Computed values

Bi in place of Si at the interface of CoSi2(111) on Si(111), type A, 1.95×10¹⁴ per cm² | HSE06 hybrid DFT (remark: the contact is strongly strained; an idealized interface; the same calculation in r2SCAN failed its lab check) | energy of segregation from the silicon interior to the interface: -0.56 eV | dopant energy at the interface relative to that in bulk CoSi2: -1.42 eV | impurity energy in bulk CoSi2 relative to bulk silicon: 0.85 eV
NdPt2(111) on an As2SO6(001) substrate | r²SCAN+rVV10 with HSE06 band edges (remark: this method failed a lab check: a barrier's change between two metals on one substrate; 4f levels left out) | Ec − EF at the interface: 2.40 eV | EF − Ev at the interface: 3.32 eV
largely disordered IrSc on amorphous HfSiO4 with 4.5 O/nm² between them | r²SCAN with HSE06 band edges (remark: a learned potential made the glass; doubtful) | EF − Ev at the interface: 4.612 eV
a-SiO2/Si(111) junction, slab 3 of 3 | r²SCAN+rVV10 (remark: an idealized interface; not checked against measurements) | inverse interface capacitance with both electronic and lattice screening: 5.2 m²/F | excess equivalent oxide thickness Δteq with ions relaxed in the field: 1.8 Å
Cu2ZnSiS4(110)/SnTe(100) junction | r²SCAN+rVV10 | interfacial work of separation: 0.32 J/m^2 | minimum interfacial distance: 2.66 Å | interfacial dipole shift: 0.68 eV
Zn0.5625Mg0.4375S0.6875Te0.3125/ZnSe on GaAs(110) | HSE06 + spin-orbit coupling | conduction band lineup (ZnSe measured from Zn0.5625Mg0.4375S0.6875Te0.3125): -0.185 eV | valence band lineup (Zn0.5625Mg0.4375S0.6875Te0.3125 measured from ZnSe): 0.151 eV | calculated Eg(Zn0.5625Mg0.4375S0.6875Te0.3125): 2.351 eV | calculated Eg(ZnSe): 2.318 eV
Ba4Sb2O(001)/Tm2O2S(01-11) | r²SCAN+rVV10 with HSE06 band edges (remark: 4f levels left out) | valence band lineup (Ba4Sb2O measured from Tm2O2S): 2.15 eV | conduction band lineup (Ba4Sb2O measured from Tm2O2S): -1.02 eV
Pd2Si(10-10) on an Y2Ge2O7(100) substrate | r²SCAN+rVV10 with HSE06 band edges (remark: this method failed a lab check: a barrier's change between two metals on one substrate) | Ec − EF at the interface: 1.87 eV | EF − Ev at the interface: 3.96 eV